Simulation summary

alpha-Ti; HSE; density of states within about 0.4 eV of the Fermi level: 0.703 states/eV per atom
MoSi2-type Au2Al (I4/mmm), Ag substituting for Al, 1 in 9; HSE; density of states within about 0.4 eV of the Fermi level: 0.211 states/eV per atom
HfTi5Si4 (P4/m); MS2; density of states within about 0.4 eV of the Fermi level: 0.731 states/eV per atom
D022 NbPd$_3$, Ti substitutional on Pd (site 2 of 2), substitution level 1/27; r²SCAN+D3(BJ); density of states within about 0.4 eV of the Fermi level: 0.613 states/eV per atom
Ca3 Cu2 O5 (Immm), neutral native O interstitial, 50 atoms per supercell; HSE; density of states within about 0.4 eV of the Fermi level: 0.146 states/eV per atom
NbSe2 (P63/mmc), Zn substituting for Nb (site 1 of 2), 1 in 12; rVV10; density of states within about 0.4 eV of the Fermi level: 0.634 states/eV per atom
C3 Nb4 Ta2 (Cm), Mo substitutional on Nb (site 4 of 4), substitution level 1/12; HSE; density of states within about 0.4 eV of the Fermi level: 0.256 states/eV per atom
Al1 Pd5 Ta1 (P4/mmm), neutral vacancy on the Al sublattice, 28 atoms per supercell; MS1; density of states within about 0.4 eV of the Fermi level: 0.227 states/eV per atom
Co1 Hf2 Ta2 Zr1 (I$\bar{4}$m2); HSE; density of states within about 0.4 eV of the Fermi level: 0.780 states/eV per atom; spin polarisation near the Fermi level: 5.68 %
Al4 Cu4 La3 (I$\bar{4}$2m), Co substitutional on Cu, substitution level 1/12; r²SCAN; density of states within about 0.4 eV of the Fermi level: 0.581 states/eV per atom
Ti5Te8 (C2/m), neutral Ti vacancy (7-fold site), 26-atom cell; GGA-PBEsol; density of states within about 0.4 eV of the Fermi level: 0.617 states/eV per atom
Hf1 Mn1 Pd6 (P6$_3$/mmc), Cr substitutional on Mn, 16.7% Cr doping; GGA-PBEsol; density of states within about 0.4 eV of the Fermi level: 0.701 states/eV per atom; spin polarisation near the Fermi level: 17.23 %; net spin moment of the cell: 21.6 μB; largest spin moment on one atom: 3.881 μB
La9 Sc1 Sn2 (P4/mmm), Ga substitutional on Sn, substitution level 1/4; r²SCAN+SOC; density of states within about 0.4 eV of the Fermi level: 1.264 states/eV per atom
Au2Cu2Sn (I4mm), neutral Sn-on-Au antisite (10-fold site), 25-atom cell; GGA-PBEsol; density of states within about 0.4 eV of the Fermi level: 0.291 states/eV per atom
Al5 Cu1 Ti6 (Cmmm); r²SCAN+SOC; density of states within about 0.4 eV of the Fermi level: 0.849 states/eV per atom
Pt1 Sb1 Se1 (P3m1), Ge substitutional on Sb, substitution level 1/9; r²SCAN; density of states within about 0.4 eV of the Fermi level: 0.407 states/eV per atom